Simulation summary

PW91 predicts that an atomically thin sheet of VSnS2Se2 has a near-Fermi-level density of states (DOS, window half-width ≈ 0.4 eV) of 0.562 states/eV per atom, a spin polarization around the Fermi energy of 53.07 % and a largest atomic spin magnetic moment of 0.953 Bohr magnetons.
LDA gives Hf3NbN4 (Pm-3m, no. 221) a near-Fermi-level density of states (DOS, window half-width ≈ 0.4 eV) of 0.371 states/eV per atom.
rSCAN predicts that L12 Fe3Pt has a near-Fermi-level density of states (DOS, window half-width ≈ 0.4 eV) of 0.888 states/eV per atom, a spin polarization around the Fermi energy of -70.94 % and a largest atomic spin magnetic moment of 3.048 Bohr magnetons. In the lab, it shows an ordered moment of 2.7 μB (Cu3Au type, for Fe, 4.2 K, atomically ordered).
PBEsol predicts that WHf2TiO8 (C222, no. 21) has a near-Fermi-level density of states (DOS, window half-width ≈ 0.4 eV) of 0.410 states/eV per atom, a spin polarization around the Fermi energy of 54.59 %, a largest atomic spin magnetic moment of 0.940 Bohr magnetons and a ΔH_mix relative to WTi3O8 (C222) and WHf3O8 (C222) of -21.62 meV/atom.
PBEsol predicts that a chlorine-on-selenium substitution (Cl_Se) in Mg4P2Se (P4/mmm, no. 123) (1 in 4) has a near-Fermi-level density of states (DOS, window half-width ≈ 0.4 eV) of 0.338 states/eV per atom.
r²SCAN predicts that PtPdGe2 (Pmn21, no. 31) has a near-Fermi-level density of states (DOS, window half-width ≈ 0.4 eV) of 0.286 states/eV per atom.
PBE+D3(BJ) predicts that Nb2W2S5Se3 (Pm) (remark: doubtful: the average over energy may be far from the value at the Fermi level itself, and can even change the other way) has a near-Fermi-level density of states (DOS, window half-width ≈ 0.4 eV) of 0.373 states/eV per atom.
optB86b-vdW predicts that Ca3ZnCu2O6 (P2/m, no. 10) has a near-Fermi-level density of states (DOS, window half-width ≈ 0.4 eV) of 0.147 states/eV per atom.
vdW-DF-C09 predicts that Y substituting for Al in B2 AlPd (Pm-3m) (1 in 16) has a near-Fermi-level density of states (DOS, window half-width ≈ 0.4 eV) of 0.306 states/eV per atom.
PBEsol predicts that a nickel-on-ruthenium substitution (Ni_Ru) in RuPtCoAl3 (P4mm, no. 99) (1 in 4) has a near-Fermi-level density of states (DOS, window half-width ≈ 0.4 eV) of 0.383 states/eV per atom and a largest atomic spin magnetic moment of 0.487 Bohr magnetons.
GFN1-xTB (tight binding) gives an aluminum-on-molybdenum substitution (Al_Mo) in TiMoSe4 (P-6m2, no. 187) (1 in 4) (remark: doubtful: it relaxed to a cell whose proportions differ from the given one's by over 8%) a near-Fermi-level density of states (DOS, window half-width ≈ 0.4 eV) of 0.941 states/eV per atom.
AM05 gives D019 ZrNi3 (P63/mmc) a near-Fermi-level density of states (DOS, window half-width ≈ 0.4 eV) of 0.355 states/eV per atom.
LDA gives the (010) surface of MnP-type PdGe (Pnma) (7.1 Å film) a near-Fermi-level density of states (DOS, window half-width ≈ 0.4 eV) of 0.427 states/eV per atom.
AM05 gives TaNbSe8 (P422) a near-Fermi-level density of states (DOS, window half-width ≈ 0.4 eV) of 0.268 states/eV per atom.
PBE gives a neutral boron interstitial defect (B_i) in rutile iridium oxide (24-atom cell) a near-Fermi-level density of states (DOS, window half-width ≈ 0.4 eV) of 0.422 states/eV per atom.
PBE+SOC predicts that ditungsten carbide (P-31m, no. 162) has a near-Fermi-level density of states (DOS, window half-width ≈ 0.4 eV) of 0.560 states/eV per atom.
PBE predicts that ScZr (P3m1, no. 156) has a near-Fermi-level density of states (DOS, window half-width ≈ 0.4 eV) of 1.399 states/eV per atom.
PBE predicts that Sn substituting for Ge (next to 1 Ge and 3 Si) in Ge3Si3C2 (P3m1) (1 in 12) has a near-Fermi-level density of states (DOS, window half-width ≈ 0.4 eV) of 0.181 states/eV per atom.
LDA gives a germanium-on-aluminum substitution (Ge_Al) in CsCl-type nickel monoaluminide (1 in 16) a near-Fermi-level density of states (DOS, window half-width ≈ 0.4 eV) of 0.390 states/eV per atom.
PBEsol gives MnCo (Pm-3m) a near-Fermi-level density of states (DOS, window half-width ≈ 0.4 eV) of 0.880 states/eV per atom, a spin polarization around the Fermi energy of 73.62 % and a largest atomic spin magnetic moment of 2.739 Bohr magnetons.
LDA predicts that NiAgIn4 (I422, no. 97) has a near-Fermi-level density of states (DOS, window half-width ≈ 0.4 eV) of 0.488 states/eV per atom.
PBE+D3(BJ) predicts that a tellurium-on-selenium substitution (Te_Se) (next to 3 Ta) in TaMoSe4 (P-6m2, no. 187) (1 in 16) (remark: doubtful) has a near-Fermi-level density of states (DOS, window half-width ≈ 0.4 eV) of 0.369 states/eV per atom.
optB88-vdW predicts that As substituting for Se (site 3 of 6) in NbWSSe3 (P3m1) (4.17% As) (remark: doubtful: the cells may differ in a second way, such as a distortion that only some of them made, so their differences needn't come from the stated change) has a near-Fermi-level density of states (DOS, window half-width ≈ 0.4 eV) of 0.487 states/eV per atom.
revPBE+D3(BJ) gives In2CO (P-6m2, no. 187) a near-Fermi-level density of states (DOS, window half-width ≈ 0.4 eV) of 0.092 states/eV per atom.
revTPSS predicts that a neutral In-on-Li antisite in InLiO (P4/mmm) (24-atom cell) has a near-Fermi-level density of states (DOS, window half-width ≈ 0.4 eV) of 0.149 states/eV per atom.
r²SCAN gives a neutral nitrogen interstitial defect (N_i) in platinum (27-atom cell) a near-Fermi-level density of states (DOS, window half-width ≈ 0.4 eV) of 1.274 states/eV per atom.
PBE+D3(BJ) gives a niobium-on-tantalum substitution (Nb_Ta) in TaVS4 (P-6m2, no. 187) (1 in 4) a near-Fermi-level density of states (DOS, window half-width ≈ 0.4 eV) of 0.535 states/eV per atom, a spin polarization around the Fermi energy of -14.02 %, a net μ_spin per cell of 3.724 Bohr magnetons and a largest atomic spin magnetic moment of 0.813 Bohr magnetons.
r2SCAN+D3(BJ) predicts that a niobium-on-tungsten substitution (Nb_W) (next to 1 As, 5 I and 2 W) in WAsI (Pm, no. 6) (25% Nb) has a near-Fermi-level density of states (DOS, window half-width ≈ 0.4 eV) of 0.402 states/eV per atom.
PBE predicts that PdAu (R-3m, no. 166) (under +1% of biaxial strain in the (0001) plane ({111} on the underlying cubic axes)) (remark: doubtful) has a near-Fermi-level density of states (DOS, window half-width ≈ 0.4 eV) of 0.678 states/eV per atom.
PBE predicts that a cadmium-on-palladium substitution (Cd_Pd) in L12 PdPt3 (11.1% Cd) (remark: doubtful) has a near-Fermi-level density of states (DOS, window half-width ≈ 0.4 eV) of 1.450 states/eV per atom.
LAK predicts that L12 Pd3Pt (remark: doubtful) has a near-Fermi-level density of states (DOS, window half-width ≈ 0.4 eV) of 1.556 states/eV per atom.
PBEsol gives B substituting for C (next to 6 Ti) in Ti7WC4 (R3m) (1 in 8) (remark: doubtful: the average over energy may be far from the value at the Fermi level itself, and can even change the other way) a near-Fermi-level density of states (DOS, window half-width ≈ 0.4 eV) of 0.596 states/eV per atom.